First-principles data

At the HSEsol level, TiCoPtZn (F-43m) (on the lattice of TiCoNiZn) shows a net spin moment of 0.25 μB per atom.